Simulation summary

Q: What does PET-OMat-S (machine-learned potential) give for trigonal EuSrAgAuAs₂ (space group P3m1) (1/1 superlattice)?
A: The Voigt–Reuss–Hill shear modulus is 28.52 GPa, the polycrystalline Young's modulus (Hill) is 72.64 GPa, the ω_max(Γ) of the simulation cell is 175.7 cm⁻¹, the Hill-averaged Poisson ratio is 0.274, the isotropic aggregate V_P is 3.438 km s⁻¹ and the transverse acoustic velocity v_T in polycrystalline form is 1.919 km s⁻¹.

Task: estimate the r2SCAN+rVV10 result for orthorhombic MnFe₃Ni₃Co (space group Pmm2) (2/2 superlattice).
Answer: net magnetic moment μ 1.95 μB/atom

Q: What does PBE give for rhombohedral Pt₃SnPbTeS (space group R3m) (2/2 superlattice)?
A: The formation enthalpy is -0.28 eV/atom.

Q: What does PET-OMat-S (machine-learned potential) give for Ni3Sn2BiSb (space group Cm) (1 + 1 superlattice)?
A: The K_0 is 91 GPa.

Task: estimate the r2SCAN result for a 2D slab of PtS₂ (parallel-stacked bilayer, S on top of Pt).
Answer: VBM depth below vacuum 6.14 eV

Task: estimate the GW (G0W0 from PBE) result for trigonal ScAlN₂ (space group P3m1).
Answer: theoretical energy band gap 4.27 eV

Task: estimate the PBE0@PBE result for a 2D slab of SnSSe (remark: doubtful).
Answer: CBM depth below vacuum 4.82 eV

Q: What does PBE give for monoclinic Al₃Ga₃Sb₂As₄ (space group Pc) (2/2 superlattice)?
A: The formation enthalpy is -0.30 eV/atom.